Simulation summary

YSc3Al2N6 (space group P2/m, no. 10), neutral Va_Al, 24 atoms per supercell
functional: HISS
calculated energy gap between occupied and unoccupied states: 0.762 eV
net spin magnetization integrated over the cell: 3 Bohr magnetons
largest single-site spin moment (m_max): 0.653 Bohr magnetons

Se (space group P3121, no. 152), Be_Se, dopant: Be, 11.1%
functional: HSE06+D3(BJ)
calculated energy gap between occupied and unoccupied states: 0.000 eV

SrPb2Ti3O9 (space group Pm, no. 6), neutral Va_O (site 6 of 9), 30 atoms per supercell
functional: GW (G₀W₀@HSE06)
calculated energy gap between occupied and unoccupied states: 2.033 eV

In6P4AsSb (space group C2), neutral In interstitial, 36-atom cell
functional: HSE
calculated energy gap between occupied and unoccupied states: 0.000 eV

RuSn (space group Pm-3m, no. 221), neutral Va_Sn, 32 atoms per supercell
functional: GGA-PBEsol
calculated energy gap between occupied and unoccupied states: 0.000 eV

rocksalt ZnO (space group Fm-3m, no. 225), Rh_Zn, 1-in-16 replacement
functional: HSE
calculated energy gap between occupied and unoccupied states: 0.000 eV

Mn2CuAs2O8 (space group P-1), neutral O vacancy (site 4 of 4), 26-atom cell
functional: PBE0-1/3
calculated energy gap between occupied and unoccupied states: 4.633 eV
net spin magnetization integrated over the cell: 22 Bohr magnetons
largest single-site spin moment (m_max): 4.423 Bohr magnetons

Pb7SnS6Se2 (space group P2/m, no. 10), neutral Va_Pb (site 5 of 5), 32 atoms per supercell
functional: HSE
calculated energy gap between occupied and unoccupied states: 0.000 eV

ordered W0.25Mo0.75Se1.75Te0.25 (space group Pm, no. 6), neutral Se_Mo (next to 4 Se and 2 Te), 24 atoms per supercell
functional: rev-vdW-DF2
calculated energy gap between occupied and unoccupied states: 0.000 eV

In6NP5 (space group P3m1, no. 156), As_N, 1-in-4 replacement
functional: r²SCAN
calculated energy gap between occupied and unoccupied states: 0.000 eV

In4NP2As (space group P1, no. 1), Ru_In (site 3 of 4), 1-in-16 replacement
functional: HSE
calculated energy gap between occupied and unoccupied states: 0.000 eV

Li2TaO3 (space group Fddd), Cd substituting for Li (site 1 of 2), 6.25% Cd
functional: HSE
remark: doubtful: a missing or small moment may come from starting with too little spin, or none
calculated energy gap between occupied and unoccupied states: 0.000 eV

ordered Sn0.0625Ge0.9375 (space group Amm2, no. 38), neutral Va_Ge (site 7 of 11), 32 atoms per supercell
functional: BEEF-vdW
calculated energy gap between occupied and unoccupied states: 0.000 eV

Ga7P2Sb5 (space group Cm), neutral Ga vacancy (site 7 of 7), 42-atom cell
functional: GGA-PBEsol
calculated energy gap between occupied and unoccupied states: 0.000 eV

RuAgBi2O6 (space group R3)
functional: GGA-PBEsol
remark: doubtful: the moment doesn't fit the electron count, so bands are partly filled on this k-mesh
calculated energy gap between occupied and unoccupied states: 0.000 eV

Sn2GeSi11 (space group Cm, no. 8), Pb_Sn (site 1 of 2), 1-in-6 replacement
functional: GGA-PBEsol
calculated energy gap between occupied and unoccupied states: 0.000 eV

RbMnI3 (space group P-1, no. 2), Te_I (4-fold site), 1-in-18 replacement
functional: GW (G₀W₀@r2SCAN)
calculated energy gap between occupied and unoccupied states: 2.465 eV

Cu2HgO4 (space group I41/a, no. 88), Zn_Hg, 1-in-4 replacement
functional: vdW-DF
calculated energy gap between occupied and unoccupied states: 0.185 eV

orthorhombic BaTiO3, Rb_Ba, 1-in-8 replacement
functional: HSE
calculated energy gap between occupied and unoccupied states: 0.000 eV

Mn3Al9Si (space group P63/mmc), Cr substituting for Mn, 1 in 6
functional: HSE
remark: doubtful: the moment doesn't fit the electron count, so bands are partly filled on this k-mesh
calculated energy gap between occupied and unoccupied states: 0.000 eV
net spin magnetization integrated over the cell: 10.5 Bohr magnetons
largest single-site spin moment (m_max): 2.584 Bohr magnetons

Pb2SnSSe2 (space group P-3m1, no. 164), Bi_Sn, 1-in-4 replacement
functional: AM05
calculated energy gap between occupied and unoccupied states: 0.000 eV

alpha-Ge
functional: SCAN
calculated energy gap between occupied and unoccupied states: 0.108 eV

Cd2SnO4 (space group Pbam, no. 55), Co_Cd, 1-in-8 replacement
functional: HSE
calculated energy gap between occupied and unoccupied states: 1.886 eV
net spin magnetization integrated over the cell: 3 Bohr magnetons
largest single-site spin moment (m_max): 2.727 Bohr magnetons

stannite Cu2ZnSiTe4 (space group I-42m), Ir substituting for Zn, 1 in 4
functional: r²SCAN
calculated energy gap between occupied and unoccupied states: 0.000 eV

GaB4P5 (space group Imm2, no. 44), neutral F_i, 30 atoms per supercell
functional: LDA
calculated energy gap between occupied and unoccupied states: 0.000 eV

Mo3InS3 (space group P63/m, no. 176)
functional: LDA
calculated energy gap between occupied and unoccupied states: 0.000 eV

Ga13Pb2As12Sb3 (space group Cm), close pair
functional: optB88-vdW
calculated energy gap between occupied and unoccupied states: 0.000 eV

Li2BaSiSSe3 (space group Cm, no. 8), Cl_Se (site 1 of 2), 1-in-12 replacement
functional: WC
calculated energy gap between occupied and unoccupied states: 0.574 eV

argyrodite Li6PO5Cl, neutral Va_Li, 52 atoms per supercell
functional: DD-PBE0
calculated energy gap between occupied and unoccupied states: 4.627 eV
net spin magnetization integrated over the cell: 1 Bohr magnetons
largest single-site spin moment (m_max): 0.850 Bohr magnetons

ordered Sb2Se0.5Te2.5 (space group R3m, no. 160), S_Se, 1-in-4 replacement
functional: LDA
calculated energy gap between occupied and unoccupied states: 0.091 eV

CuHgF5 (space group P-1, no. 2), Cd_Hg, 1-in-4 replacement
functional: MN15
calculated energy gap between occupied and unoccupied states: 3.551 eV
net spin magnetization integrated over the cell: 0.000 Bohr magnetons
largest single-site spin moment (m_max): 1.122 Bohr magnetons

ZnSb2Te (space group R3m, no. 160), neutral Zn_Te, 28 atoms per supercell
functional: v2-sregTM
calculated energy gap between occupied and unoccupied states: 0.000 eV